[r2SCAN+rVV10] TiN(111) fully covered by NH groups sitting where the next N atoms would be, aniline adsorbed, lateral cell area: 0.93 nm² (remark: not checked against measurements): molecular adsorption energy (negative if bound) = -0.60 eV